DFT results

Compound  Case  Functional  Remark  Result
InGaZnO4 (amorphous, OH coverage 6.9 nm⁻²)  reaction OH* + aniline → NHPh* + H2O (surface group's replacement), cell area 1.16 nm²  RPBE//r2SCAN+rVV10  not checked against measurements; one patch of a glass that a learned potential made; other bonds change too  ΔE_rxn (separated reactants → separated products) 1.10 eV; gaseous product desorption energy 0.21 eV
the reaction HCOOH* → COOH* + H* on Rh(211) precovered with 1.7 acac per nm²  1.78 nm² cell, acac: acetylacetonate  RPBE//rev-vdW-DF2  not checked against measurements  reaction energy for separately adsorbed reactants and products -0.88 eV